{"formula": "hexagonal Y3RhIn3Ge2", "sg": "P-62m, No. 189", "xc": "PET-OMAD-S (machine-learned potential)", "V/N [A^3/atom]": 21.4}
{"formula": "cubic Cs2LiYI6", "sg": "Fm-3m, No. 225", "case": "neutral Li monovacancy, 40-site supercell", "xc": "r2SCAN+D3(BJ)", "remark": "doubtful: the moment doesn't fit the electron count, so bands are partly filled on this k-mesh", "net magnetic moment of the simulation cell (spin only) [Bohr magnetons]": 0.500, "largest single-site spin moment (m_max) [Bohr magnetons]": 0.035}
{"formula": "Cd2CuP2O8", "sg": "P-1", "case": "(001) surface, 13.0 Å film", "xc": "DFT (PBEsol)", "surface energy γ [J/m²]": 0.36}
{"formula": "hexagonal TiNbMo2N4", "sg": "P-6m2, No. 187", "case": "(11-20) surface plane, d_slab = 4.3 Å", "xc": "hybrid DFT (HSE06)", "WF [eV]": 3.74}
{"formula": "monoclinic Sr2P2O7", "sg": "C2/m, No. 12", "case": "Sn on the P site, x_Sn = 16.7%", "xc": "OFR2", "net magnetic moment of the simulation cell (spin only) [Bohr magnetons]": 1, "largest single-site spin moment (m_max) [Bohr magnetons]": 0.663}
{"formula": "elpasolite Cs2NaBiCl6", "case": "neutral Bi interstitial, relative to the pure elements, supercell of 30 atoms", "xc": "DFT (PBEsol)", "defect formation enthalpy ΔHf [eV]": 3.52}
{"formula": "trigonal Mo2Al", "sg": "P-3m1, No. 164", "case": "(10-11) surface plane, d_slab = 6.6 Å", "xc": "r2SCAN+SOC", "D(E) averaged from about 0.2 eV below to about 0.2 eV above EF [states/eV per atom]": 0.554}
{"formula": "rhombohedral BaNiGa2", "sg": "R-3m, No. 166", "case": "(11-20) surface plane, d_slab = 10.4 Å", "xc": "hybrid DFT (HSE06)", "WF [eV]": 3.02}
{"formula": "SnSi4C2Ge3", "sg": "Cm", "case": "neutral C-on-Si antisite (next to 1 C), 30-atom cell", "xc": "DFT (PBEsol)", "D(E) averaged from about 0.4 eV below to about 0.4 eV above EF [states/eV per atom]": 0.176}
{"formula": "monoclinic AgMnO2", "sg": "C2/m, No. 12", "xc": "DFT (PBEsol)", "remark": "not the ground state", "net spin moment [μB/atom]": 0.99}
{"formula": "orthorhombic Cu2ZnSiS4", "sg": "Pmn2_1, No. 31", "case": "Sb on the Si site, 1 out of 4", "xc": "WC", "remark": "doubtful: it includes the strain energy of another functional's geometry", "substitution energy E_sub [eV]": 2.58}
{"formula": "orthorhombic BaVS3", "xc": "DFT (r2SCAN)", "remark": "doubtful: this method may have relaxed the cell to another structure than the given one", "net spin moment [μB/atom]": 0.20}
{"formula": "tetragonal Sc2Ag3", "sg": "I4/mmm, No. 139", "case": "Cu on the Ag site (next to 9 Ag and 5 Sc), 1 out of 15", "xc": "DFT (r2SCAN)", "substitution energy E_sub [eV]": 0.19}
{"formula": "tetragonal U2Fe2Sn", "sg": "P4/mbm, No. 127", "case": "(100) surface plane, d_slab = 7.2 Å", "xc": "DFT (PBEsol)", "average nearest-neighbour interatomic distance [Å]": 2.445, "film thickness (nucleus to nucleus) [Å]": 5.694, "minimum distance between any two atoms [Å]": 2.308}
{"formula": "orthorhombic La4Ir3Cu", "sg": "Pmm2, No. 25", "case": "neutral Ir monovacancy (site 2 of 3), relative to the pure elements, supercell of 32 atoms", "xc": "DFT (PBEsol)", "defect formation enthalpy ΔHf [eV]": 0.88}
{"formula": "hexagonal CaPd2Sn", "sg": "P6_3/mmc, No. 194", "xc": "hybrid DFT (HSE06)", "calculated energy band gap [eV]": 0.00}
{"formula": "SrMg2P2O8", "sg": "P-3", "case": "(10-11) surface, 7.8 Å film", "xc": "SevenNet-0 (machine-learned potential)", "surface energy γ [J/m²]": 0.46}
{"formula": "tetragonal Ti4CoCu3", "sg": "I4mm, No. 107", "case": "(100) surface plane, d_slab = 8.6 Å", "xc": "DFT (r2SCAN)", "WF [eV]": 4.24}
{"formula": "cubic KNa2P", "sg": "Fm-3m, No. 225", "case": "(110) surface plane, d_slab = 7.6 Å", "xc": "HSE12s", "ionization potential (IP) [eV]": 3.25}
{"formula": "orthorhombic In2GaAsSb2", "sg": "F222, No. 22", "xc": "DFT (r2SCAN)", "cell parameter a [Å]": 3.177, "cell parameter along the b axis [Å]": 7.839, "cell length c [Å]": 23.74, "theoretical density [g cm⁻³]": 6.940, "average nearest-neighbour interatomic distance [Å]": 2.820, "avg. distance from Ga to its 6 NNs [Å]": 2.943}
{"formula": "Y3NiGa3Si2", "sg": "P-62m", "case": "(10-10) surface, 17.6 Å film", "xc": "hybrid DFT (HSE06)", "calculated energy band gap [eV]": 0.00}
{"formula": "VHf2Se4S2", "sg": "C2/m", "xc": "PET-OMat-S (machine-learned potential)", "remark": "doubtful: it includes the strain energy of another functional's geometry", "ΔH_mix relative to VHf2Se6 (P-31m) and VHf2S6 (P-31m) [meV/atom]": -0.616}
{"formula": "Nb2CuAl3", "sg": "P63/mmc", "case": "(10-10) surface, 13.3 Å film", "xc": "hybrid DFT (HSE06)", "WF [eV]": 4.17}
{"formula": "rhombohedral K2SrSnBr6", "sg": "R3, No. 146", "case": "Te on the Br site (site 2 of 2), x_Te = 16.7%", "xc": "hybrid DFT (HSE06)", "remark": "doubtful", "calculated maximum bandgap in the neighbourhood of the Fermi energy [eV]": 0.620, "net magnetic moment of the simulation cell (spin only) [Bohr magnetons]": 0.333, "largest single-site spin moment (m_max) [Bohr magnetons]": 0.194}
{"formula": "monoclinic BeZn3SeTe3", "sg": "Cm, No. 8", "xc": "DFT (PBEsol)", "hole effective mass (harmonic mean over directions) [m_e]": 0.294, "Hill-averaged shear modulus GH [GPa]": 27.33, "modulus of elasticity (Hill average) [GPa]": 70.35, "Poisson's ratio from the Hill-averaged bulk and shear moduli": 0.287, "polycrystalline P-wave velocity [km/s]": 4.062, "transverse sound velocity vt of the polycrystalline aggregate [km/s]": 2.220}
{"formula": "monoclinic SnPtS2Se2", "sg": "C2/m, No. 12", "xc": "mTASK", "hole effective mass (harmonic mean over directions) [m_e]": 0.593, "optical transition energy (median) [eV]": 4.600}
{"formula": "monoclinic Ca2In2Bi3", "sg": "C2/m, No. 12", "case": "(001) surface plane, d_slab = 10.5 Å", "xc": "DFT (PBEsol)", "surface energy γ [J/m²]": 0.45}
{"formula": "rhombohedral Ni2CuAl2", "sg": "R3m, No. 160", "case": "(11-20) surface plane, d_slab = 9.3 Å", "xc": "DFT (LDA)", "remark": "doubtful: it includes the strain energy of another functional's geometry", "surface energy γ [J/m²]": 1.89}
{"formula": "trigonal In5AlP4Sb2", "sg": "P3m1, No. 156", "case": "As on the Sb site (site 1 of 2), 1 out of 6", "xc": "r2SCAN+D3(BJ)-ATM", "remark": "doubtful: it includes the strain energy of another functional's geometry", "substitution energy E_sub [eV]": -0.67}
{"formula": "tetragonal ScRh2Si", "sg": "I4/mmm, No. 139", "case": "neutral antisite Rh on the Si sublattice, relative to the pure elements, supercell of 32 atoms", "xc": "r2SCAN+SOC", "remark": "doubtful: it includes the strain energy of another functional's geometry", "defect formation enthalpy ΔHf [eV]": 0.96}
{"formula": "Ba2LaRh", "sg": "P4/nmm", "case": "(100) surface, 12.3 Å film", "xc": "DFT (r2SCAN)", "average nearest-neighbour interatomic distance [Å]": 3.148, "film thickness (nucleus to nucleus) [Å]": 10.97, "minimum distance between any two atoms [Å]": 2.668}
{"formula": "Ti3Sb", "sg": "Pm-3n", "case": "P substituting for Sb, 1 in 8", "xc": "DFT (PBEsol)", "substitution energy E_sub [eV]": -0.83}